* the gas-phase reaction AlMe2(NHEt) → AlHMe2 + HN=CHMe: ωB97M(2)//PBE0-D3(BJ) (remark: not checked against measurements; the saddle lies below the separated products) single-step enthalpy barrier at 298 K 149.7 kJ/mol
* gas-phase reaction CH3C(CH3)C(CH3)CH3 → dmbd + H2, dmbd: 2,3-dimethylbutadiene: CCSD(T)//PBE0-D3(BJ) (remark: the same calculation in ωB97M-V missed its lab check on main-group barriers) single-step activation enthalpy at 298 K 261.6 kJ/mol
* gas-phase reaction GeMe3(OiPr) → GeHMe3 + Me2CO: ωB97M-V//PBE0-D3(BJ) (remark: not checked against measurements) single-step enthalpy barrier at 298 K 247.8 kJ/mol, Gibbs activation energy of the one-step reaction at 298 K and 1 bar 252 kJ/mol, Gibbs activation energy of the one-step reaction at 500 K and 1 bar 254 kJ/mol, Gibbs activation energy of the one-step reaction at 700 K and 1 bar 256 kJ/mol
* gas-phase ligand exchange Pt(MeCp)(CH3)3 + BCl3 → Pt(MeCp)(CH3)2Cl + BCl2CH3: ωB97M-V//ωB97X-D3(BJ) (remark: not checked against measurements; part of the path wasn't followed, so the barrier may be higher) 298 K activation enthalpy for the singlet channel measured from the separated-reactant asymptote 63.7 kJ/mol
* the gas-phase addition MoO2F2 + H2O → MoO(OH)2F2: ωB97M-V//ωB97X-D3(BJ) (remark: not checked against measurements) 298 K activation enthalpy for the singlet channel measured from the separated-reactant asymptote 58.0 kJ/mol
* gas-phase reaction SiH3(NEtMe) → SiH4 + MeN=CHMe: ωB97M(2)//PBE0-D3(BJ) (remark: not checked against measurements) single-step enthalpy barrier at 298 K 306.6 kJ/mol
* the gas-phase reaction Hf(N(CH3)2)4 + Si(NH2)4 → Hf(NHSi(NH2)3)(N(CH3)2)3 + HN(CH3)2, second reactant: a molecular model of an amino group; surface modeled: silicon nitride: PBE0-D3(BJ)//ωB97X-D3(BJ) (remark: not checked against measurements; another of the model's groups binds in the highest saddle, which may lie too low) 298 K activation enthalpy for the singlet channel measured from the separated-reactant asymptote -33.0 kJ/mol
* gas-phase reaction Ir(MeCp)(chd) + HF → IrF(chd) + MeCpH, chd: 1,3-cyclohexadiene: ωB97M-V//PBE0-D3(BJ) (remark: not checked against measurements; the saddle lies below the separated products; the barrier from the reactants' complex may be much higher) ΔH‡ (298 K), one step, relative to separated reactants 137.2 kJ/mol, Gibbs free energy of activation at 298 K and 1 bar (one step, relative to separated reactants) 178 kJ/mol, Gibbs free energy of activation at 500 K and 1 bar (one step, relative to separated reactants) 208 kJ/mol, Gibbs free energy of activation at 700 K and 1 bar (one step, relative to separated reactants) 238 kJ/mol
* gas-phase reaction Al(CH3CH(CH2)CH3)2Cl → AlH(CH3CH(CH2)CH3)Cl + CH3C(CH2)CH3: ωB97M-V//PBE0-D3(BJ) (remark: this method missed its lab check on main-group barriers) single-step activation enthalpy at 298 K 112.3 kJ/mol
* gas-phase reaction Ge(NEtMe)2 → Ge(NHMe)(NEtMe) + C2H4: ωB97M(2)//PBE0-D3(BJ) (remark: not checked against measurements) single-step enthalpy barrier at 298 K 284.7 kJ/mol
* gas-phase reaction cyclo[CH2CH2CH2CHCH] → CpH + H2: CCSD(T)//PBE0-D3(BJ) (remark: the same calculation in ωB97M-V missed its lab check on main-group barriers) single-step activation enthalpy at 298 K 243.8 kJ/mol
* gas-phase reaction Mn(MeCp)(CO)3 + NH3 → Mn(NH2)(CO)3 + MeCpH: CCSD(T)//PBE0-D3(BJ) (remark: not checked against measurements; the saddle lies below the separated products; the barrier from the reactants' complex may be much higher) ΔH‡ (298 K), one step, relative to separated reactants 241.8 kJ/mol
* gas-phase reaction Nb((CH3)3CN)(N(CH3)2)3 → NbH((CH3)3CN)(N(CH3)2)2 + CH3NCH2: PBE0-D3(BJ) (remark: the same calculation in ωB97M-V missed its lab check on main-group barriers; the saddle lies below the separated products) single-step activation enthalpy at 298 K 183.0 kJ/mol, one-step entropy of activation (298 K, 1 bar) -20 J/(mol K)
* gas-phase reaction SiH(CH3)3 + HCOOH → SiH(CH3)2(OCHO) + CH4: r2SCAN-D4//ωB97X-D3(BJ) (remark: the same calculation in ωB97M-V missed its lab check on activation energies) 298 K activation enthalpy for the singlet channel measured from the separated-reactant asymptote 139.0 kJ/mol
* gas-phase reaction Hf(CH3O)3Cp + cyclo[NHSiH2NHSiH2] → Hf(cyclo[NSiH2NHSiH2])(CH3O)3 + CpH, second reactant: a molecular model of a silazane ring of two Si; surface modeled: silicon nitride: r2SCAN-D4//ωB97X-D3(BJ) (remark: not checked against measurements; a structure keeps a stray imaginary mode) 298 K activation enthalpy for the singlet channel measured from the separated-reactant asymptote 76.9 kJ/mol
* gas-phase abstraction from GaF3 by atomic hydrogen to form GaF2 and HF: PW6B95-D3(BJ)//ωB97X-D3(BJ) (remark: the same calculation in ωB97M-V missed its lab check on activation energies) activation enthalpy at 298 K relative to the separated reactants on the doublet surface 18.9 kJ/mol
* gas-phase reaction Sn(OiPr)2 → SnH(OiPr) + Me2CO: ωB97M(2)//PBE0-D3(BJ) (remark: not checked against measurements; the saddle lies below the separated products) single-step enthalpy barrier at 298 K 114.7 kJ/mol
* gas-phase reaction WF6 + Si(OOH)(OSiH3)3 → W(OOSi(OSiH3)3)F5 + HF, second reactant: a molecular model of a hydroperoxide; surface modeled: silica: r2SCAN-D4//ωB97X-D3(BJ) (remark: not checked against measurements) 298 K activation enthalpy for the singlet channel measured from the separated-reactant asymptote 56.5 kJ/mol
* gas-phase reaction GaMe2(NMe2) → GaHMe2 + MeN=CH2: ωB97M(2)//PBE0-D3(BJ) (remark: not checked against measurements) single-step enthalpy barrier at 298 K 167.9 kJ/mol
* gas-phase reaction NH2CH2CH2NH2 → CH2CHNH2 + NH3: rev-vdW-DF2//PBE0-D3(BJ) (remark: the same calculation in ωB97M-V missed its lab check on main-group barriers) single-step activation enthalpy at 298 K 263.0 kJ/mol
* gas-phase reaction Al(nPr)3 → AlH(nPr)2 + propene: CCSD(T)//PBE0-D3(BJ) (remark: the same calculation in ωB97M-V missed its lab check) single-step enthalpy barrier at 298 K 119.5 kJ/mol
* gas-phase reaction GaMe2Cl + HF → GaMe2F + HCl: PBE0-D3(BJ) (remark: not checked against measurements; the saddle lies below the separated products; the reactants first form a complex; the barrier from the reactants' complex may be much higher) ΔH‡ (298 K), one step, relative to separated reactants -5.4 kJ/mol, activation entropy at 298 K and 1 bar for a single step, relative to separated reactants -140 J/(mol K)
* gas-phase reaction IrCp(C2H4)2 + NH3 → Ir(NH2)(C2H4)2 + CpH: ωB97M(2)//PBE0-D3(BJ) (remark: not checked against measurements; the saddle lies below the separated products; the barrier from the reactants' complex may be much higher) ΔH‡ (298 K), one step, relative to separated reactants 163.7 kJ/mol
* the gas-phase silylation SiH2Cl2 + SiH2Cl2 → SiH2ClSiHCl2 + HCl: PW6B95-D3(BJ)//ωB97X-D3(BJ) (remark: not checked against measurements) 298 K activation enthalpy for the singlet channel measured from the separated-reactant asymptote 231.5 kJ/mol
* gas-phase reaction Zn(NEt2)2 + H2O → Zn(NEt2)(OH) + HNEt2: ωB97M(2)//PBE0-D3(BJ) (remark: not checked against measurements; the saddle lies below the separated products; the reactants first form a complex; the barrier from the reactants' complex may be much higher) ΔH‡ (298 K), one step, relative to separated reactants -19.7 kJ/mol
* gas-phase reaction Mo(OtBu)6 + H2O → Mo(OH)(OtBu)5 + tBuOH: PBE0-D3(BJ) (remark: not checked against measurements; the barrier from the reactants' complex may be much higher) ΔH‡ (298 K), one step, relative to separated reactants 167.5 kJ/mol, activation entropy at 298 K and 1 bar for a single step, relative to separated reactants -190 J/(mol K)
* gas-phase reaction Ru(acac)3 + H2 → RuH(acac)2 + Hacac, acac: acetylacetonato: ωB97M-V//PBE0-D3(BJ) (remark: not checked against measurements; oxidative addition wasn't searched) ΔH‡ (298 K), one step, relative to separated reactants 110.5 kJ/mol, Gibbs free energy of activation at 298 K and 1 bar (one step, relative to separated reactants) 142 kJ/mol, Gibbs free energy of activation at 500 K and 1 bar (one step, relative to separated reactants) 165 kJ/mol, Gibbs free energy of activation at 700 K and 1 bar (one step, relative to separated reactants) 190 kJ/mol
* gas-phase reaction Al(C2H5)3 → AlH(C2H5)2 + C2H4: optB88-vdW//PBE0-D3(BJ) (remark: the same calculation in ωB97M-V missed its lab check on main-group barriers; the saddle lies below the separated products) single-step activation enthalpy at 298 K 100.6 kJ/mol
* gas-phase reaction Lu(NMe2)3 → LuH(NMe2)2 + MeN=CH2: r2SCAN-D4//PBE0-D3(BJ) (remark: not checked against measurements; the saddle lies below the separated products) single-step enthalpy barrier at 298 K 86.2 kJ/mol
* gas-phase reaction Te(NMe2)2 + NH3 → Te(NH2)(NMe2) + HNMe2: r2SCAN-D4//PBE0-D3(BJ) (remark: not checked against measurements; the barrier from the reactants' complex may be much higher) ΔH‡ (298 K), one step, relative to separated reactants 55.1 kJ/mol
* gas-phase reaction SiH3OC(CF3)(CHC(CF3)(O)) → SiHOC(CF3)(CHC(CF3)(O)) + H2: rev-vdW-DF2//ωB97M-V (remark: the same calculation in ωB97M-V missed its lab check on main-group barriers) single-step activation enthalpy at 298 K 221.6 kJ/mol
* gas-phase reaction Be(NEtMe)2 → Be(NHMe)(NEtMe) + C2H4: r2SCAN-D4//PBE0-D3(BJ) (remark: not checked against measurements) single-step enthalpy barrier at 298 K 284.8 kJ/mol